Computed values

Task: estimate the r²SCAN+rVV10 result for the reaction O-H* + Hf(NMe2)4 → O-Hf(NMe2)3* + HNMe2 (Hf(NMe2)4 = tetrakis(dimethylamido)hafnium) at a full inhibitor layer of (dimethylamino)trimethylsilane (bound by SiMe3(NMe2) + H* → SiC3H9* + C2H7N; 2.5 per nm²), less one molecule per cell, on disordered RuO2/Ru(0001) with 3.8 OH nm⁻², a stand-in for ruthenium's native oxide (1.57 nm² supercell) (remark: not checked against measurements; one patch of a glass that a learned potential made; the top may be a constrained point on the way into the layer).
Answer: ETS − E(separated reactants) -0.29 eV and change in transition-state energy due to the inhibitor (inhibited − uninhibited, most favorable site on each) 3.04 eV

Task: estimate the r²SCAN+rVV10 result for cubic rocksalt (B1) GaN with magnesium and titanium substituting 12.5% and 12.5% of the cations, respectively (fully relaxed, single Ga36Mg6Ti6N48 SQS).
Answer: ECN of Ga 5.9, mean bond length at Ga sites 2.106 angstrom, ECN of Ti 5.7, mean bond length at Ti sites 2.073 angstrom, ECN of Mg 6.0 and mean bond length at Mg sites 2.172 angstrom